orthorhombic SiAsSe(001) in Pnna by r2SCAN+rVV10 => surface formation energy 0.15 J/m^2
rhombohedral Ba3Lu4O9 in R3 by DD-r2SCANH with spin-orbit coupling => excess of the smallest direct bandgap over the fundamental bandgap at the DD-r2SCANH level 0.00 eV
β-Ag2Te in P21/c by r2SCAN+rVV10 => E_form -0.08 eV per atom; vs lab value: formation enthalpy = -36 kJ/mol (298.15 K)
Ca3Al2Ge2 in Immm by G0W0 from r2SCAN => reduction in band dispersion at E_F by G₀W₀ corrections to r²SCAN -11 %, width of the occupied bands in r²SCAN-based single-shot GW 6.64 eV, G0W0 quasiparticle weight at the Fermi level (r2SCAN starting point) 0.682
B-Gd2O3 by r²SCAN => D_calc 8.33 g/cm3, E_compound − E_competing phases 21 meV/atom, E_coh per atom 7.01 eV per atom; vs lab value: density = 8.298 g/cm³ (monoclinic)
rhombohedral Ho6TaO12 in R-3 by r2SCAN with the gap of HSE06, with independent particles => imaginary part of the film's refractive index at 193 nm 0.31, Re(ñ) of the film at 193 nm 2.57
BeSnP2 in I-42d by HSE06 with spin-orbit coupling where it matters, over all directions => average electron effective mass 0.35 mₑ
tetragonal Fe4CoAl5 in P4/mmm by Meep, on r2SCAN => wire grid polarizer contrast ratio at 193 nm 24.8 dB, transmission of the wire grid at 193 nm 31 %